Crystal; Space group; Functional; Result
Ta-W-Co compound TaWCo₆; P6̄m2; r²SCAN; "elastic tensor component C11 405 GPa; elastic tensor component C12 184 GPa; elastic tensor component C13 112 GPa; elastic tensor component C33 443 GPa; elastic tensor component C44 102 GPa"
C₉H₂₁O₄P; P6₃; r2SCAN+rVV10; "effective hole mass parallel to the ab plane 30 m_0; hole effective mass along [001] 1.9 m_0"